Computed values

We ran r2SCAN+rVV10//rev-vdW-DF2 on an adlayer of atomic N on Mo(111) (1.2 nm² cell) (remark: the surface itself rearranges) and found that its mean formation energy per adsorbate (20.8 per nm², against N2(g)) is -0.78 eV. We ran rev-vdW-DF2 on an adlayer of N(CH3)2 on Mo/Si-terminated tetragonal MoSi2(110) (1.25 nm² cell) (remark: not checked against measurements; a forced packing, past saturation) and found that its mean formation energy per adsorbate (6.4 per nm², against CH4(g), NH3(g) and H2(g)) is 1.97 eV.